First-principles data

We ran r2SCAN+rVV10 with HSE06 band edges on AuBr (001) (P42/ncm) on Ca4P2O (001) (I4/mmm) and found that its valence offset (film less substrate) is -0.34 eV and its conduction offset (film less substrate) is 0.13 eV.
When the Mo-terminated A15-structured Mo3Si (110)–Li (110) interface is calculated with r2SCAN+rVV10, the work of separation is 2.34 J/m², the work of adhesion (at most twice the metal's surface energy) is 1.10 J/m², the contact angle is 0 degrees and the spacing is 1.58 Å.
We ran r2SCAN with HSE06 band edges on Mg2Er on CdS(0001) (remark: this method failed its lab check; 4f levels left out) and found that its electron barrier is -0.65 eV and its hole barrier is 2.81 eV.
We ran r2SCAN+rVV10 on the CoO-terminated delafossite-structured PtCoO2 (01−11)–TiAl (101) interface and found that its spacing is 1.14 Å.
We ran r2SCAN+rVV10 with HSE06 band edges on the SnO2-terminated cubic perovskite-structured BaSnO3 (001)–Ru (0001) interface and found that its electron barrier is -0.11 eV.
When InAs (100) (F-43m) on RbN3 (001) (I4/mcm) is calculated with r2SCAN+rVV10 with HSE06 band edges, the valence offset (film less substrate) is 1.55 eV and the conduction offset (film less substrate) is -3.72 eV.
We ran r2SCAN+rVV10 on MoSi2 (001) (I4/mmm) grown on HfO2 (010) (Pbca) (remark: this method failed a lab check: work of separation) and found that its work of separation is 1.86 J/m².
We ran r2SCAN on a film of crystalline Mo3Au on amorphous ZrO2, with 4.5 interfacial O atoms per nm² (remark: a learned potential made the glass) and found that its work function of the parted electrode is 5.641 eV and its unrelaxed work of separation is 2.965 J/m².